DFT results

Calculations on a surface Co atom (bonded to H and 9 Co; level with the adsorbate-free surface's top heavy atom; one of 2 alike) beside reacted Si2H6 (split into H4Si2 (on Co) and 2 × H (on Co)) on pristine cobalt (0001) substrate (θ = 1.19 nm⁻²) with RPBE ΔSCF on r²SCAN+rVV10 geometries (remark: its lab check passed, but had no case like this; its calibration, in a metal, may not carry over; other products may be lower; about the mean of a spin-split line) yield a Co 2p3/2 BE (vs. EF, one-point calibration to experiment) of 778.15 eV.
With r²SCAN ΔSCF on r²SCAN+rVV10 geometries, we obtain for a surface Co atom (bonded to 6 Si, and to C and Al of the adsorbate; level with the adsorbate-free surface's top heavy atom) beside intact adsorbed AlEt3 on adsorbate-free (111) surface of CoSi2 with Si/Co/Si as its top three atomic layers (θ = 0.91 nm⁻²) (remark: its lab check passed, but had no case like this; its calibration, in a metal, may not carry over; at best metastable, as a reacted form is lower) a Co 2p3/2 BE (vs. EF, one-point calibration to experiment) of 778.46 eV.